DFT results

Within r²SCAN+rVV10, a surface Co atom (bonded to 9 Co, and to Co of the adsorbate; 0.1 Å below the adsorbate-free surface's top heavy atom; one of 2 alike) beside intact adsorbed CoCp2 on bare Co(0001) (coverage 1.19 per nm²) (remark: partly dissociated, with a bond stretched by over 18%; at best metastable, as a reacted form is lower) is found to have a shortest Co–Co bond length of 2.35 Å, a maximum Co–Co bond length of 2.58 Å and a length of the Co–Co bond to the adsorbate of 2.30 Å.